Calculations on La5AsS5 (C2/m) with r²SCAN+rVV10 yield a reflectance dip wavelength of 410 nm and a minimum reflectance of the dip of 18 %. With r2SCAN, we obtain for TiMoB2 (Amm2) a reflectance dip wavelength of 410 nm and a minimum reflectance of the dip of 43 %. Calculations on Sc3Ga4Al2 (C2/m) with r2SCAN yield a reflectance dip wavelength of 510 nm and a minimum reflectance of the dip of 51 %. With r2SCAN, we obtain for BaPt2As2 (P21/m) a reflectance dip wavelength of 460 nm and a minimum reflectance of the dip of 31 %.